Computed values

compound & symmetry & system & theory & remark & result \\
\hline
SbGaF6 & R-3 & - & DFT (PBEsol) & doubtful & electron band mass 0.75 m0 \\
Pd2Cd & C2/m & - & DFT (r2SCAN) & - & bulk modulus K 142 GPa \\
GaB2NP2 & P3m1 & - & hybrid DFT (HSE06) & - & bulk modulus K 174 GPa \\
Ga2B2As3Sb & P3m1 & biaxial ε_∥ = -1%, (10-10) plane & DFT (r2SCAN) & - & N(E) within ~0.2 eV of E_F 0.135 states/eV per atom; energy difference ΔE with respect to the unstrained lattice 2.118 meV atom⁻¹; average in-plane stress (σ_xx + σ_yy)/2 (tensile > 0) -1.896 GPa \\
NpP & P6_3/mmc & - & hybrid DFT (HSE06) & - & magnetization M 1.99 μB per atom \\
CaTiAs2O8 & C2/m & - & DFT (r2SCAN) & - & median of the energy distribution of optical transitions 8.210 eV \\
C6H6N2O4Se & Cc & - & HSE06+D3 & - & mass density 2.045 g/cm3; average nearest-neighbor distance ⟨d_NN⟩ 1.210 Å; a 7.484 Å; unit cell dimension b 14.68 Å; c 7.381 Å; conventional-cell β 93.84 degrees \\
VRh8 & I4/mmm & - & DFT (PBEsol) & - & N(E) within ~0.2 eV of E_F 1.086 states/eV per atom \\
MgTiCdGa & Pmmm & biaxial ε_∥ = -0.5%, (010) plane & DFT (r2SCAN) & - & volume per atom 17.6 Å³/atom \\
CO2 & P42/mnm & - & r²SCAN-L & - & electron band mass 0.73 m0 \\
Bi3As5Te6 & Pm & - & MACE-MPA-0+D3(BJ) (machine-learned potential) & - & volume per atom 28.5 Å³/atom \\
tetragonal zircon BiVO4 & - & - & PBE0 & - & calculated energy band gap 4.46 eV \\
HgSbAs & C2/m & - & r²SCAN+D3(BJ) & - & volume per atom 27.0 Å³/atom \\
BaRhO3 & P63/mmc & - & DFT (PBEsol) & - & 589 nm reflectivity 20.65 %; n(589 nm) 2.653; Im(ñ) at 589 nm 0.173; n(193 nm) 1.673 \\
ordered In0.8Ga0.2Sb0.8As0.2 & I-4m2 & - & DFT (r2SCAN) & - & heat of formation -0.25 eV/atom \\
CoPt4Ni3Si4 & Pm & biaxial ε_∥ = -3%, (001) plane & SevenNet-0 (machine-learned potential) & - & energy difference ΔE with respect to the unstrained lattice 11.62 meV atom⁻¹; average in-plane stress (σ_xx + σ_yy)/2 (tensile > 0) -4.256 GPa \\